DFT results

Formula, Space group, System, Theory, Remark, Result, experiment
rhombohedral AgAl, R-3m, "Cd dopant on an Al site (Cd_Al) (next to 3 Ag and 9 Al), 1 out of 16", HSE06 hybrid DFT, -, substitution energy 0.5 eV, -
Zr2InN, P63/mmc, "P substituting for N, 1 in 8", r2SCAN+SOC, doubtful: it includes the strain energy of another functional's geometry, substitution energy 1.8 eV, -
ordered In0.5Ga0.5Te, -, "Pb dopant on an In site (Pb_In) in a sheet, 1 out of 9", r2SCAN+rVV10, doubtful, ionisation energy 4.7 eV, -
orthorhombic RhPd5, Cmmm, "(010)-oriented surface, 17.4 Å slab", HSE06 hybrid DFT, -, calculated band-gap energy 0.0 eV, -
orthorhombic Cu2CdSnSe2Te2, Fmm2, "Zn dopant on a Cu site (Zn_Cu), 1 out of 8", DFT (PBEsol), -, substitution energy -0.3 eV, -
tetragonal Pt2NiAl3, P-4m2, "Zn dopant on a Pt site (Zn_Pt), 1 out of 8", r2SCAN meta-GGA, -, substitution energy 2.3 eV, -
cubic ScNi4Au, F-43m, "neutral antisite Ni on the Au sublattice (Ni_Au), supercell of 24 atoms", PBEsol+DMFT, -, maximum long-time d-shell magnetic moment in the paramagnetic phase 0.536 μB; largest equal-time local magnetic moment of any d shell 1.039 μB, -
Mg8Au3Sn2, Cmmm, "(010) surface, 6.8 Å film", r2SCAN meta-GGA, -, surface energy σ 0.8 J m⁻², -
hexagonal Ba5Ga5Sn, P-6m2, "Pb dopant on a Sn site (Pb_Sn), 1 out of 4", r2SCAN meta-GGA, -, a-axis lattice constant 6.001 angstrom; lattice parameter c 11.01 angstrom; mean distance between the dopant and its 5 nearest neighbours 3.542 angstrom; per-atom volume change ΔV/V0 0.139 %, -
rhombohedral Be3ZnTe3S, R3m, -, PET-MAD-S 1.6 (machine-learned potential), -, ΔEf -0.6 eV per atom, -
trigonal Ta5NbC6, P-3m1, "neutral interstitial B (B_i), supercell of 48 atoms", BLYP, -, density of electronic states g(E) within roughly 0.4 eV on either side of the Fermi level 0.313 states/eV per atom, -
RuSeTe, P21/c, "(001) surface, 12.3 Å film", HISS+SOC, -, calculated band-gap energy 1.8 eV, -
monoclinic CaH4SeO6, C2/c, "neutral H vacancy (V_H) (site 1 of 2), 24-site supercell, all Δμ = 0 relative to the elemental phases", DFT (PBEsol), -, formation energy E_f 3.4 eV, -
ferroelectric orthorhombic ZrO2, -, "Ag dopant on a Zr site (Ag_Zr), 1 out of 8", HSE06 hybrid DFT, -, calculated largest energy gap near the Fermi level 2.775 eV; calculated energy separation between the highest filled and lowest empty states 2.267 eV; total magnetic moment per cell 1 μB; maximum spin magnetic moment on a single atom 0.496 μB, undoped ZrO2 (phase not stated): band gap = 5.8 eV
monoclinic Sc2V3O8, C2/m, "(100)-oriented surface, 14.9 Å slab", r2SCAN+rVV10, doubtful: it includes the strain energy of another functional's geometry, surface energy σ 1.9 J m⁻², -
monoclinic CsSbF4, C2, "(100)-oriented surface, 3.8 Å slab", r2SCAN meta-GGA, -, EA 2.3 eV, -
WPd4, I4/m, "(001) surface, 7.6 Å film", HSE06 hybrid DFT, doubtful: it includes the strain energy of another functional's geometry, surface energy σ 2.2 J m⁻², -
tetragonal LaRhPdSi2, I-4m2, "neutral antisite Rh on the Si sublattice (Rh_Si), 25-site supercell, all Δμ = 0 relative to the elemental phases", HSE06 hybrid DFT, doubtful: it includes the strain energy of another functional's geometry, formation energy E_f 0.7 eV, -
KInSbH, R3m, "(11-20) surface, 9.1 Å film", r2SCAN+D3(BJ), -, calculated band-gap energy 1.4 eV, -
orthorhombic ordered MgS0.25Te0.75, Pmm2, "P dopant on a S site (P_S), 1 out of 4", r2SCAN+D3(BJ)-ATM, doubtful: it includes the strain energy of another functional's geometry, substitution energy 3.2 eV, -
orthorhombic ordered K0.5Li0.5Br, Cmcm, "neutral Br vacancy (V_Br) (4-fold site), supercell of 32 atoms", DD-r2SCANH, -, calculated largest energy gap near the Fermi level 4.371 eV; calculated energy separation between the highest filled and lowest empty states 2.188 eV; total magnetic moment per cell 1 μB; maximum spin magnetic moment on a single atom 0.012 μB, -
orthorhombic La2AgSi3, Fmmm, "Lu dopant on a La site (Lu_La) (next to 4 Ag and 8 Si), 1 out of 8", r2SCAN+SOC, doubtful: it includes the strain energy of another functional's geometry, substitution energy 0.9 eV, -
rhombohedral PbBi2S4, R-3m, "sheet, 1-layer slab", rVV10, -, cleavage energy 0.4 J m⁻², -
trigonal Bi3Sb3Se2Te7, P3m1, "S dopant on a Te site (S_Te) (site 7 of 7), 1 out of 21", HSE06+D3(BJ), doubtful: it includes the strain energy of another functional's geometry, substitution energy -0.2 eV, -
orthorhombic ZrTa3Ga2, Fmm2, -, AM05, doubtful: it includes the strain energy of another functional's geometry, ΔEf -0.3 eV per atom, -
tetragonal Ti5Ge2Sb, I4/mcm, "neutral antisite Ge on the Ti sublattice (Ge_Ti) (11-fold site), supercell of 32 atoms", r2SCAN meta-GGA, -, density of electronic states g(E) within roughly 0.4 eV on either side of the Fermi level 0.863 states/eV per atom, -
hexagonal Zr4RuAlC2, P-6m2, "(11-20)-oriented surface, 4.9 Å slab", r2SCAN+SOC, doubtful: it includes the strain energy of another functional's geometry, surface energy σ 2.2 J m⁻², -
tetragonal Mg3BN3, P4/mmm, "Ag dopant on a Mg site (Ag_Mg) (4-fold site), 1 out of 24", optB86b-vdW, "doubtful: the moment doesn't fit the electron count, so bands are partly filled on this k-mesh", calculated largest energy gap near the Fermi level 0.543 eV; calculated energy separation between the highest filled and lowest empty states 0.000 eV, -
SrMgPtGa2, Imm2, "(100) surface, 4.4 Å film", r2SCAN+SOC, -, calculated band-gap energy 0.0 eV, -
orthorhombic SrYAgSTe2, Cmcm, "(010)-oriented surface, 7.1 Å slab", HISS, -, calculated band-gap energy 2.0 eV, -
rhombohedral Sc4PtAu2Zn, R-3m, "(11-20)-oriented surface, 7.0 Å slab", r2SCAN+SOC, -, density of electronic states g(E) within roughly 0.2 eV on either side of the Fermi level 0.781 states/eV per atom, -
monoclinic Hf2TiSnS8, C2/m, "sheet, 1-layer slab", r2SCAN+D3(BJ), -, calculated band-gap energy 0.9 eV, -